First-principles data

We ran hybrid DFT (HSE06) on N on C's site next to a vacancy of C in C (space group Fd-3m) (charge -2, spin 1/2, about Cs symmetry, nucleus: C with 4 C at 1.53 to 1.55 Å, 2.45 Å from the atom with the most spin, mean of 2 alike, the higher in isotropic coupling's size of 2 such) and found that its principal ¹³C hyperfine coupling constant of smallest magnitude is 18.5 MHz, its intermediate-magnitude principal value of the ¹³C hyperfine tensor is 18.8 MHz, its ¹³C hyperfine principal value Azz (largest in magnitude) is 26.2 MHz and its core spin-polarisation contribution to the ¹³C Fermi contact term is -2.33 MHz.

When a silicon-site vacancy complexed with carbon on the silicon site in 4H-SiC (4H polytype, charge -2, spin 1, on the hexagonal site of Si and the quasi-cubic site of Si, about C1 symmetry, nucleus: C with 3 Si at 1.80 to 1.81 Å, 3.39 Å from the atom with the most spin) is calculated with hybrid DFT (HSE06), the principal ¹³C hyperfine coupling constant of smallest magnitude is 21.6 MHz, the intermediate-magnitude principal value of the ¹³C hyperfine tensor is 22.2 MHz, the ¹³C hyperfine principal value Azz (largest in magnitude) is 64.3 MHz and the core spin-polarisation contribution to the ¹³C Fermi contact term is -16.3 MHz.